Calculated properties

Q: What does ωB97M-V//ωB97X-D3(BJ) give for gaseous MnCp(CO)(OH2)⁺ (cation of: aqua(carbonyl)(cyclopentadienyl)manganese)?
A: The ground-state spin multiplicity is 6.

Q: What does ωB97M-V//ωB97X-D3(BJ) give for gaseous Cr(C6H6)(CO)3⁺ (cation of: (benzene)tricarbonylchromium)?
A: The ground-state spin multiplicity is 2.

Q: What does ωB97M-V//ωB97X-D3(BJ) give for gaseous CrO(NH2)(OH)Cl2 (remark: spin-contaminated; hybrids probably favor this open-shell state too much)?
A: The ground-state spin multiplicity is 1.

Task: estimate the ωB97M-V//ωB97X-D3(BJ) result for gaseous Ir(CH3S)F5 (remark: spin-contaminated; a ground state's spin is unsure).
Answer: ground-state spin multiplicity 2

Q: What does ωB97M-V//ωB97X-D3(BJ) give for gaseous CoCp(CO)(thf)⁻ (in loosely held pieces, anion of: carbonyl(cyclopentadienyl)(tetrahydrofuran)cobalt) (remark: spin-contaminated)?
A: The ground-state spin multiplicity is 2.

Q: What does ωB97M-V//ωB97X-D3(BJ) give for gaseous MoCl3F2?
A: The ground-state spin multiplicity is 2.

Task: estimate the ωB97M-V//ωB97X-D3(BJ) result for gaseous WCl5(NMe3)⁺ (cation of: pentachloro(trimethylamine)tungsten).
Answer: ground-state spin multiplicity 1